DFT results

At the DFT-r2SCAN level, the (010) facet of orthorhombic PdTa5 (Cmmm) (13.5 Å film) shows a surface energy of 2.92 J/m².
At the AK13 level, rhombohedral S6Se2Sn3Ti (R-3m) shows a calculated widest gap near the Fermi level of 0.999 eV and a calculated gap between filled and empty levels of 0.999 eV.
According to DFT-PBEsol, MgScPtAu (F-43m) has a lowest optical phonon at the zone centre (negative if imaginary) of 69.49 cm⁻¹.
At the mBEEF level, the (100) facet of orthorhombic F3Li2Rb (Immm) (9.6 Å film) shows an ionization potential of 7.36 eV.